At the DFT-r2SCAN level, RuYCaH6(111) surface (space group F-43m, cubic) shows a surface energy of 0.74 J m⁻².

According to DFT-r2SCAN, Fe3Zr2Ge(21-30) surface (space group P6_3/mmc, hexagonal) has a surface energy of 2.26 J m⁻².

At the DFT-r2SCAN level, Sn7PbBe8As12P4(1-11) surface (space group P1, triclinic) shows a surface energy of 0.87 J m⁻².

At the DFT-r2SCAN level, Cd9Pd4Y11(230) surface (space group Cmmm, orthorhombic) shows a surface energy of 1.16 J m⁻².